First-principles data

ZrHfS₂Se₂ (P3m1), As incorporated on the S sublattice (next to 3 Hf), 1 in 8; HSE06 hybrid DFT; computed largest energy gap near the Fermi level: 0.580 eV; computed energy gap between occupied and unoccupied states: 0.000 eV
Sc₂LaS₄I (P4/mmm), neutral missing S atom, 32-atom cell; r²SCAN+D3(BJ)-ATM; computed largest energy gap near the Fermi level: 1.501 eV; computed energy gap between occupied and unoccupied states: 0.000 eV
ilmenite-type magnesium titanium trioxide; WC; computed largest energy gap near the Fermi level: 3.550 eV; computed energy gap between occupied and unoccupied states: 3.550 eV [measured: band gap 3.7 eV (geikielite)]
chromic anhydride (Ama2), N incorporated on the O sublattice (site 2 of 3), 16.7% N; rVV10 (remark: doubtful); computed largest energy gap near the Fermi level: 0.722 eV [measured: undoped CrO3 (Ama2): optical gap 2.0 eV (crystalline)]
β-trisilicon tetranitride, neutral O interstitial, 28-atom cell; HSE06@PBE; computed largest energy gap near the Fermi level: 5.199 eV; computed energy gap between occupied and unoccupied states: 5.199 eV [measured: undoped Si3N4 (amorphous): band gap 5.0 eV (stoichiometric)]
w-boron nitride, S incorporated on the N sublattice, 1 in 18; PBE0; computed largest energy gap near the Fermi level: 5.098 eV; computed energy gap between occupied and unoccupied states: 0.000 eV [measured: undoped BN (h-BN, P63/mmc): band gap 6.1 eV]
Bi₅SbTe₉, freestanding sheet; r2SCAN meta-GGA; computed largest energy gap near the Fermi level: 1.089 eV; computed energy gap between occupied and unoccupied states: 1.089 eV
hafnium zirconate (Pc); mBJ; computed largest energy gap near the Fermi level: 5.004 eV; computed energy gap between occupied and unoccupied states: 5.004 eV
gallium aluminum arsenide Ga₃AlAs₄ (Pm); GGA-PBEsol; computed largest energy gap near the Fermi level: 0.669 eV; computed energy gap between occupied and unoccupied states: 0.669 eV [measured: Ga0.75Al0.25As (alloy, F-43m): band gap 1.81 eV (film, 300 K, direct, reflectivity)]
Ru₄GeSi₃ (R3), neutral missing Ru atom (next to 1 Ge, 6 Ru and 6 Si), 32-atom cell; PBE0; computed largest energy gap near the Fermi level: 0.622 eV; computed energy gap between occupied and unoccupied states: 0.000 eV
MgCdSSe (Pmm2); HSE06@PBE; computed largest energy gap near the Fermi level: 2.566 eV; computed energy gap between occupied and unoccupied states: 2.566 eV
barium strontium titanium oxide Ba₂SrTi₃O₉ (P4mm); r²SCAN0; computed largest energy gap near the Fermi level: 4.426 eV; computed energy gap between occupied and unoccupied states: 4.426 eV